{"compound": "orthorhombic Na₃VOS₃", "space_group": "Cmc2₁, #36", "system": "temperature: 300", "method": "Boltzmann equation in r²SCAN", "directionally averaged lattice contribution to the thermal conductivity at 300 K (DFT, r2SCAN) [W/m·K]": 1.4, "lowest principal lattice thermal conductivity at 300 K from the phonon Boltzmann equation with r2SCAN force constants [W/m·K]": 1.23, "max/min LTC anisotropy at 300 K (DFT-r2SCAN + BTE)": 1.31, "average phonon linewidth-to-frequency ratio at 300 K from the Boltzmann transport equation with r2SCAN [%]": 5.62, "fraction of the phonon thermal conductivity carried by interband tunneling at 300 K (r2SCAN BTE) [%]": 18.69}
{"compound": "LaScSi2O4N2", "space_group": "C2/c", "system": "temperature: 300", "method": "Boltzmann equation in r²SCAN", "directionally averaged lattice contribution to the thermal conductivity at 300 K (DFT, r2SCAN) [W/m·K]": 8.2, "lowest principal lattice thermal conductivity at 300 K from the phonon Boltzmann equation with r2SCAN force constants [W/m·K]": 6.79, "max/min LTC anisotropy at 300 K (DFT-r2SCAN + BTE)": 1.48, "average phonon linewidth-to-frequency ratio at 300 K from the Boltzmann transport equation with r2SCAN [%]": 1.19, "fraction of the phonon thermal conductivity carried by interband tunneling at 300 K (r2SCAN BTE) [%]": 5.23}